{"compound": "LiBiO2", "space_group": "P4mm", "method": "HSEsol", "calculated smallest direct gap [eV]": 2.370}
{"compound": "Sn2SO", "system": "sheet, -1% biaxial strain in its plane", "method": "SCAN", "remark": "doubtful", "electron affinity [eV]": 3.57}
{"compound": "fluorite-type Al2Cu", "system": "initial space group: Fm-3m", "method": "SCAN", "remark": "doubtful: it includes the strain energy of another functional's geometry", "formation energy [eV per atom]": -0.26, "measured": "Al2Cu (I4/mcm): formation enthalpy = -9.75 kcal/mol (298 K)"}
{"compound": "InGa4AlN6", "space_group": "P3m1", "method": "MACE-MPA-0 (machine-learned potential)", "elastic constant C44 [GPa]": 70.40}